CuNi4GaSe8 (F-43m) (+0.75% biaxial strain in the (110) plane) was studied in PBEsol (remark: doubtful), where its out-of-plane strain ε_⊥ for the (110) orientation equals -0.752 %.
ZrTi3O8 (P-4m2) (-1.2% biaxial strain in the (110) plane) was studied in r2SCAN, where its out-of-plane strain ε_⊥ for the (110) orientation equals 1.347 %.
Nb3ZrO8 (I-42m) (-1.5% biaxial strain in the (110) plane) was studied in PBEsol, where its out-of-plane strain ε_⊥ for the (110) orientation equals -0.209 %.
Within PBEsol, SrPbRu2O6 (I-42m) (-0.5% biaxial strain in the (110) plane) is found to have an out-of-plane strain ε_⊥ for the (110) orientation of 0.446 %.
Within PBE, W3MoGeSi7 (I4mm) (-1.5% biaxial strain in the (110) plane) is found to have an out-of-plane strain ε_⊥ for the (110) orientation of 0.787 %.
Within PBEsol, Mo2Co2Ni (I4/mmm) (+0.75% biaxial strain in the (110) plane) is found to have an out-of-plane strain ε_⊥ for the (110) orientation of -1.108 %.
Within PBEsol, cristobalite-type BAsO4 (I-4) (-0.75% biaxial strain in the (110) plane) is found to have an out-of-plane strain ε_⊥ for the (110) orientation of 0.478 %.
rutile vanadium dioxide (+0.75% biaxial strain in the (110) plane) was studied in PBEsol, where its out-of-plane strain ε_⊥ for the (110) orientation equals -0.268 %.
Within PBEsol, BaSrHf2O6 (P4/mmm) (+1.6% biaxial strain in the (110) plane) is found to have an out-of-plane strain ε_⊥ for the (110) orientation of -1.224 %.
Co3Ni3PdZn (P4mm) (-0.5% biaxial strain in the (110) plane) was studied in PBEsol, where its out-of-plane strain ε_⊥ for the (110) orientation equals 0.610 %.
WMoCuAl5 (P4/mmm) (+1.5% biaxial strain in the (110) plane) was studied in PBE, where its out-of-plane strain ε_⊥ for the (110) orientation equals -0.404 %.
strontium lanthanum gallate (I4mm) (-0.75% biaxial strain in the (110) plane) was studied in PBEsol, where its out-of-plane strain ε_⊥ for the (110) orientation equals 0.634 %.
niobium phosphide (I41md) (-1.5% biaxial strain in the (110) plane) was studied in PBEsol, where its out-of-plane strain ε_⊥ for the (110) orientation equals 0.692 %.
Within PBEsol, Sr2RuO2S2 (I4/mmm) (+1.5% biaxial strain in the (110) plane) is found to have an out-of-plane strain ε_⊥ for the (110) orientation of -0.492 %.
Within PBEsol, tetragonal barium titanate (P4mm) (+2% biaxial strain in the (110) plane) is found to have an out-of-plane strain ε_⊥ for the (110) orientation of -0.990 %.
HfZr3O8 (I-42m) (+0.8% biaxial strain in the (110) plane) was studied in PBE, where its out-of-plane strain ε_⊥ for the (110) orientation equals -0.687 %.